Simulation summary

- vanadium trialuminide (I4/mmm), D022 structure, in shear on (010) along [100], other stresses relaxed: r²SCAN true shear stress (at 1.4% shear strain) 2.09 GPa, true shear stress (at 3.5% shear strain) 5.19 GPa, true shear stress (at 7% shear strain) 10.1 GPa, true shear stress (at 10.5% shear strain) 14.7 GPa, true shear stress (at 14% shear strain) 18.6 GPa, true shear stress (at 17.5% shear strain) 21.9 GPa
- bixbyite indium sesquioxide (Ia-3), Pd substitutional on In, on the In site with 6 O neighbours at a mean 2.18 Å, net spin 0 μB at charge +1 and 1 μB at charge 0: r²SCAN (remark: one charge would lose its carrier to a band; the host also self-traps holes; from an extrapolated curve; such barriers missed their lab check, and real ones can be far lower) Marcus capture barrier (hole capture at charge 0) 0.14 eV
- amorphous InGaZnO4, O atom (bonded to 3 In and 1 Ga; 3.40 Å from the defect) at an O vacancy with one H 3.5 Å away (charge -1; as H on metal; the missing O was bonded to 3 In and 1 Ga; the metals nearest to the vacant site are In at 1.6 Å, In at 1.8 Å, In at 2.2 Å, Zn at 3.5 Å and Ga at 3.6 Å): HSE06 on r²SCAN geometries (remark: such values missed their lab check; a learned potential made the glass; metals trap two of the electrons, and in HSE06 such forms are almost never as stable as charge +1) quadrupole coupling C_Q of ¹⁷O 1.69 MHz
- In-Zn-O in the amorphous phase (In:Zn at. ratio 5:1), In atom (with a share of the trapped electrons; neighbours O at 2.10, 2.19 and 2.26 Å; nearest metal In at 3.26 Å; 1.86 Å from the defect) at an O vacancy (charge 0; the missing O was bonded to 4 In; nearest metals In at 1.9 Å, In at 2.3 Å, In at 2.5 Å, In at 2.7 Å and Zn at 3.1 Å): r²SCAN (remark: such values missed their lab check, which had only other elements; a learned potential made the glass; it may ionize in a larger cell) quadrupole coupling C_Q of ¹¹⁵In -261 MHz, field-gradient asymmetry η 0.32
- cobalt metal (P6_3/mmc), in shear on (10-10) along [-12-10], other stresses relaxed: GGA-PBEsol magnetic moment (per 2-atom cell, at 0% shear strain) 3.14 μB, magnetic moment (per 2-atom cell, at 1.4% shear strain) 3.14 μB, magnetic moment (per 2-atom cell, at 3.5% shear strain) 3.15 μB, magnetic moment (per 2-atom cell, at 7% shear strain) 3.16 μB, magnetic moment (per 2-atom cell, at 10.5% shear strain) 3.18 μB, magnetic moment (per 2-atom cell, at 12.2% shear strain) 3.2 μB
- gas-phase dissociative electron attachment e⁻ + MgH(NEt2) → Mg(NEt2) + H⁻: B2GP-PLYP-D3(BJ)//ωB97X-D3(BJ) (remark: not checked against measurements) thermochemical threshold energy at 0 K 2.41 eV
- 4H-carborundum, vanadium substitutional on Si neighboring a Mg substitutional on Si, 4H polytype, charge -2, C1 symmetry, local vibrational mode: the 3rd highest of 4, mostly of atoms other than the defect's Mg, in a phonon gap: RPBE at r²SCAN's lattice (remark: its lab check passed, but had no case like this) harmonic wavenumber 691 cm-1
- amorphous InGaZnO_x (In/Ga/Zn molar ratio 1/2/1), O atom (bonded to 3 Ga; 3.35 Å from the defect) at interstitial H (charge -1; as H on metal; nearest metals Zn at 1.6 Å, Ga at 1.8 Å, Ga at 2.6 Å, Ga at 3.2 Å and In at 3.2 Å): r²SCAN (remark: such values missed their lab check; a learned potential made the glass; usually not the lowest form at this charge; includes a lasting rearrangement of the glass) quadrupole coupling C_Q of ¹⁷O 4.62 MHz, field-gradient asymmetry η 0.64
- Ga-Zn-O in the amorphous phase (Ga:Zn at. ratio 2:1), O atom (bonded to 2 Ga and 1 Zn; 3.87 Å from the defect) at an O vacancy with one H 2.6 Å away (charge -1; as H on metal; the missing O was bonded to 3 Ga; the metals nearest to the vacant site are Ga at 1.4 Å, Ga at 1.6 Å, Ga at 2.2 Å, Ga at 3.4 Å and Zn at 3.4 Å): LAK on r²SCAN geometries (remark: such values missed their lab check; a learned potential made the glass; metals trap two of the electrons) quadrupole coupling C_Q of ¹⁷O 4.84 MHz
- monoclinic zirconium oxide (P2_1/c), Sr substitutional on Zr neighboring a Si substitutional on Zr, charge -1, spin 1/2, about C1 symmetry, nucleus: O with 1 O at 2.11 Å and 3 Zr at 2.17 to 2.27 Å, with the most spin: HSE (remark: this charge is never the stable one) isotropic ¹⁷O hyperfine coupling a -69.8 MHz, axial ¹⁷O hyperfine coupling b (A∥ = a + 2b) -106 MHz, quadrupole coupling eQVzz/h of ¹⁷O -10.8 MHz, field-gradient asymmetry η 0.10, net spin on the atom (in its Voronoi cell) 0.671 electrons, net s spin on the atom (in its PAW sphere) 0.013 electrons
- pristine W(110) slab, band of the rock of CH3 bonded to C (4 modes per cell) at the reacting site after the step Ru(dmbd)(CO)3 → Ru(dmbd)(CO)2* + CO* (dmbd = 2,3-dimethylbutadiene), 1.1 nm² cell: r²SCAN+rVV10 (remark: not checked against measurements; the product may have lower forms) infrared intensity (per cell, field normal to the surface) 15 km/mol
- V_Si close to the interface between nitrided SiO2 and the polar faces of 4H-SiC, 5.8 Å into the 4H-SiC from interface 1, the Si face, (0001), of 4H-SiC against nitrided SiO2, at a site bonded to 4 C, Fermi level at the VBM of 4H-SiC, against Si: r²SCAN (remark: one site in one model; the defect moves or rebonds away from this site; includes a wider rearrangement of the stack; not checked against measurements) formation energy (charge +1) 5.12 eV
- adsorbed OH on bare amorphous HfO2, coverage 0.84 per nm², intact: r²SCAN+rVV10 (remark: one small patch, and a learned potential made the glass) deformation energy of the surface 2.29 eV, deformation energy of the adsorbate 0.01 eV, interaction energy of the deformed adsorbate and surface -4.36 eV, nonlocal dispersion term of the adsorption energy -0.09 eV, zero-point energy change on adsorption 0.13 eV, highest harmonic wavenumber of the adsorbate 3848 cm-1
- Pb2ZrTiO6 (R3m), Co on Ti's site: r²SCAN with HSE06 band edges (remark: such peaks were too low in GaN; this method missed its lab check on levels) emission peak if radiative (electron capture at charge 0) 2.38 eV
- decomposition of surface-bound BH3 to surface-bound BH2 and H on Ir(211) with 14.6 coadsorbed F atoms per nm², 1.09 nm² cell: RPBE//rev-vdW-DF2 (remark: the layer rearranges into a higher form than its reference, and a lower one may exist; the layer has a lower arrangement that the search missed; the barrier may be far too high, as the path may not begin at the reactant's lowest pose; the saddle has no imaginary mode on a rigid slab; the saddle is mainly another motion than the bond's breaking) activation barrier from the adsorbed reactant 0.25 eV
- gas-phase protolysis SiH(N(CH3)2)3 + CH3SH → SiH(N(CH3)2)2(SCH3) + HN(CH3)2: ωB97X-D3(BJ) Si-S distance (new bond in the first product) 2.13 Å, Si-S Mayer bond order (new bond in the first product) 1.13, Hirshfeld charge on the Si in the first product 0.36 e, H-N distance (new bond in the second product) 1.01 Å, H-N Mayer bond order (new bond in the second product) 0.98